Simulation summary

Compound, Case, Method, Shortest Li–C bond length (central atom to ligand) [Å], Longest centre–ligand distance r_max(Li–C) [Å]
gaseous Li(MeCp), name: (methylcyclopentadienyl)lithium, ωB97X-D3(BJ), 2.078, 2.098